Calculated properties

1. fluorinated bixbyite Y<sub>2</sub>O<sub>3</sub>(111) with 3.1 bridging F per nm², recoil ejection of O from the surface, oxygen at a depth of 0.55 Å from the slab's highest atom, attached through 3 O–Y bonds, recoiling perpendicularly outward, 0 K, 1.94 nm² cell: HSE06 on r²SCAN geometries (remark: not checked against measurements) unrelaxed removal energy of neutral O (all atoms fixed) 9.30 eV
2. a-Ga-Zn-O (cation ratio Ga:Zn = 5:1), O atom (bonded to 2 Ga and 2 Zn; 3.38 Å from the defect) at interstitial H (charge -1; as a hydroxyl; nearest metals Ga at 2.4 Å, Ga at 2.5 Å, Zn at 2.8 Å, Ga at 2.9 Å and Ga at 3.0 Å): LAK on r²SCAN geometries (remark: such values missed their lab check; a learned potential made the glass; metals trap two of the electrons; includes a lasting rearrangement of the glass; the sign means little, as η is near 1) ¹⁷O quadrupolar coupling constant C_Q 3.04 MHz
3. rhombohedral lanthanum aluminate (R-3c), interstitial Pd atom: r²SCAN with HSE06 band edges (remark: a lower state may be missing; such peaks were too low in GaN) vertical emission energy for radiative hole capture by the +1 state 1.72 eV
4. ZrSiO4 (I41/amd), F on O's site, net spin 1 μB at charge 0 and 0 μB at charge -1, in a metastable form at charge 0: HSE06 (remark: one charge is never the lowest (negative U); such values missed their lab check) ΔE<sub>rel</sub> at q = 0, initial geometry q = -1 1.79 eV, Huang–Rhys factor in charge state 0, starting from the geometry of charge state -1 36, effective phonon energy ħΩ in charge state 0, along the 0/-1 configuration coordinate 46 meV, ΔE<sub>rel</sub> at q = -1, initial geometry q = 0 1.70 eV, Huang–Rhys factor in charge state -1, starting from the geometry of charge state 0 27, effective phonon energy ħΩ in charge state -1, along the 0/-1 configuration coordinate 59 meV
5. HZO (HfZrO<sub>4</sub>) (Pc), complex formed by Sc on the Hf site and Ti on the Hf site, polar orthorhombic, layer-by-layer Hf/Zr ordering on (001), defect charge 0, total spin 1/2, defect point group ≈ C1: r²SCAN on HSE06 geometries (remark: a lower, rearranged state exists) sum of Hf atomic spin populations 0.00 electrons, sum of O atomic spin populations 1.06 electrons, sum of Sc atomic spin populations -0.01 electrons, sum of Ti atomic spin populations -0.03 electrons, sum of Zr atomic spin populations -0.01 electrons
6. a-Ga-Zn-O (cation ratio Ga:Zn = 2:1), O atom (of those within 4 Å) whose 1s level changes most at interstitial H (charge -1): HSE06 on r²SCAN geometries (remark: such values missed their lab check; a learned potential made the glass; some sites include a lasting rearrangement of the glass; most sites probably have a lower form) mean ¹⁷O abs(C_Q), 7 sites bonded to 3 Ga 5.47 MHz, unsigned ¹⁷O QCC (C_Q), avg. of the 4 O(1 Ga, 2 Zn) sites 4.72 MHz
7. near-interface N_O in an a-HfO<sub>2</sub>/a-InGaZn<sub>4</sub>O<sub>7</sub> stack, distance to interface 2 = 0.2 Å, in a-InGaZn<sub>4</sub>O<sub>7</sub>, nearest neighbors 2 × Hf, 1 × Zn: HSE06 (remark: one site in one model; the glass itself may hold the carrier; includes a wider rearrangement of the stack; not converged with the cell's size; this method missed its lab check; includes rebonding) optical (vertical) transition level ε<sub>opt</sub>(+3→+4) with respect to the valence band maximum of amorphous InGaZn<sub>4</sub>O<sub>7</sub> 0.65 eV, E<sub>rel</sub> (q: +3 → +4, after the vertical transition) 1.46 eV, ΔQ between the relaxed geometries of charge states +4 and +3 4.9 amu^½ Å
8. α-cristobalite SiO<sub>2</sub>(101) surface with 4.9 single silanol groups per nm², band of the Si-O stretch of O bonded to Hf and Si (one mode per cell) at the reacting site after the step Hf-O-H* + Ti(OMe)4 → Hf-O-Ti(OMe)3* + MeOH (earlier: HfCl4 binds at O-H and loses Cl as HCl, then H2O replaces the grafted group's Cl with OH, releasing HCl (three times)), A<sub>cell</sub> = 1.6 nm²: rev-vdW-DF2 (remark: not checked against measurements; the product may have lower forms) per-cell infrared absorption intensity for light polarized normal to the surface 240 km/mol